crystal, space group, case, functional, remark, highest zone-center phonon frequency [cm⁻¹]
cubic Pd7Ir, "Fm-3m, no. 225", -, PBEsol, without LO-TO splitting, 241
monoclinic Li2YAlSe2S2, "C2, no. 5", -, PBEsol, without LO-TO splitting, 416
trigonal CdHg4Zn3S8, "P3m1, no. 156", -, PBEsol, without LO-TO splitting, 328
NiAs-type TiS, -, +1.5% shear strain between [11-20] and [1-100], PET-OMat-S (machine-learned potential), without LO-TO splitting, 366
BaSr2NbSn2O9, P3m1, -, MACE-MPA-0 (machine-learned potential), without LO-TO splitting, 625
CoBiS, Pmn21, +0.75% biaxial strain in the (010) plane, PBEsol, without LO-TO splitting, 336
orthorhombic La2Sc3P4As, "Imm2, no. 44", "+2.4% biaxial strain in the (010) plane, other dimensions held", CHGNet 0.3.0 (machine-learned potential), without LO-TO splitting, 242
HfS, I41md, -, r2SCAN, without LO-TO splitting, 361